DFT (PBEsol) gives HfSi4Ti2Zr (Pm) (+3% uniaxial strain parallel to [010]) a strain energy E_s of 8.579 meV per atom and an axial stress under uniaxial loading (tensile positive) of 5.933 GPa.

rev-vdW-DF2 gives GeS4Sb2 (R3m) (-2.4% (0001) biaxial strain) a strain energy E_s of 8.729 meV per atom and an average in-plane normal stress (+ tensile, − compressive) of -2.505 GPa.

WC gives ReO3-type O3W (-0.8% uniaxial strain parallel to [001]) a strain energy E_s of 1.960 meV per atom and an axial stress under uniaxial loading (tensile positive) of -5.734 GPa.

PET-OMAD-S (machine-learned potential) predicts that ScPO4 (I-4) (+0.8% biaxial strain in the (001) plane) has a strain energy E_s of 0.431 meV per atom and an average in-plane normal stress (+ tensile, − compressive) of 0.386 GPa.

GFN1-xTB (tight binding) gives Al2GaP3 (I-4m2) (+1% (100) biaxial strain) a strain energy E_s of 1.899 meV per atom and an average in-plane normal stress (+ tensile, − compressive) of 1.387 GPa.

rigid-ion Morse (force field) predicts that SnGeO4 (P21/c) (+0.5% biaxial strain in the (001) plane) has a strain energy E_s of 0.763 meV per atom and an average in-plane normal stress (+ tensile, − compressive) of 2.283 GPa.

DFT-LDA gives GeO4Zr (I-4m2) (+4.5% biaxial strain in (110), no Poisson relaxation) a strain energy E_s of 56.90 meV per atom and an average in-plane normal stress (+ tensile, − compressive) of 15.60 GPa.

PET-OMAD-S (machine-learned potential) predicts that ordered RuGe0.25Si0.75 (R3) (+2% biaxial strain in (0001), no Poisson relaxation) has a strain energy E_s of 14.40 meV per atom and an average in-plane normal stress (+ tensile, − compressive) of 8.385 GPa.